{"formula": "rhombohedral Pb2SeTe", "sg": "R3m", "case": "P_Se, 1 of 7 replaced", "xc": "PBEsol", "substitution energy E_sub [eV]": 1.7}
{"formula": "zinc-blende ZnO", "case": "H_O, 1 of 16 replaced", "xc": "r2SCAN", "remark": "doubtful", "substitution energy E_sub [eV]": 4.7}
{"formula": "InVO4-V", "case": "Bi_In, 1 of 4 replaced", "xc": "r2SCAN", "substitution energy E_sub [eV]": 1.4}
{"formula": "monoclinic In3PAs2", "sg": "Pm", "case": "S_P (site 1 of 2), 1 of 4 replaced", "xc": "PET-OMat-S (machine-learned potential)", "substitution energy E_sub [eV]": -0.4}
{"formula": "cubic InSnBi", "sg": "F-43m", "case": "Tl_In, 1 of 8 replaced", "xc": "r2SCAN", "substitution energy E_sub [eV]": -0.1}
{"formula": "trigonal BaGaSnH", "sg": "P3m1", "case": "Sb_Sn, 1 of 9 replaced", "xc": "vdW-DF2", "remark": "doubtful: it includes the strain energy of another functional's geometry", "substitution energy E_sub [eV]": -0.2}
{"formula": "tetragonal Pd2AgSe4", "sg": "I41/amd", "case": "Au_Ag, 1 of 4 replaced", "xc": "HSE06", "substitution energy E_sub [eV]": 0.2}
{"formula": "tetragonal Mg2Ga9Al", "sg": "P4/mmm", "case": "Si_Ga (site 1 of 4), 1 of 18 replaced", "xc": "optB86b-vdW", "remark": "doubtful: it includes the strain energy of another functional's geometry", "substitution energy E_sub [eV]": 0.7}